DFT results

B3 Mo3 Ni1 (Cmcm), r2SCAN structure, axes a < b < c / LAK / average Fermi velocity 4.42 ×10⁵ m/s
Ag1 Mo6 Te6 (C2/m), r2SCAN structure, axes b < c < a / DFT-PBEsol (remark: without dispersion, so weakly bound layers or chains may lie too far apart) / average Fermi velocity 2.32 ×10⁵ m/s
tetragonal LaPt2Ge2, r2SCAN structure / DFT-PBEsol / average Fermi velocity 5.14 ×10⁵ m/s
Cu2 Sb1 (P4/nmm), r2SCAN structure / hybrid DFT (HSE06) / average Fermi velocity 11.9 ×10⁵ m/s
CaHgPb (P63/mmc), r2SCAN structure / LAK / average Fermi velocity 7.94 ×10⁵ m/s
Ge3 La1 Ti1 (P63/mmc), r2SCAN structure / r2SCAN + SOC / average Fermi velocity 5.17 ×10⁵ m/s
Ru3Al2B2 (Cmmm), r2SCAN structure, axes c < a < b / LAK / average Fermi velocity 5.02 ×10⁵ m/s
D019 Al3Y, r2SCAN structure / hybrid DFT (HSE06) / average Fermi velocity 7.85 ×10⁵ m/s